DFT results

| formula | space group | case | method | remark | result |
|---|---|---|---|---|---|
| tetragonal CaZnO2 | I4_1/amd | - | optB88-vdW | without LO-TO splitting | ω_max(Γ) 499 cm^-1 |
| tetragonal CuSnO2 | P4mm | - | PBE+D3(BJ) | - | formation energy -0.78 eV atom⁻¹ |
| orthorhombic magnesium silicon nitride | - | ε_[100] = -1%, uniaxial | SevenNet-0 (machine-learned potential) | - | strain energy E_s 0.748 meV atom⁻¹; applied uniaxial stress (σ > 0 for tension) -2.193 GPa |
| ZrTiH2 | Pmmm | - | PW91 | doubtful: it includes the strain energy of another functional's geometry | formation energy -0.39 eV atom⁻¹ |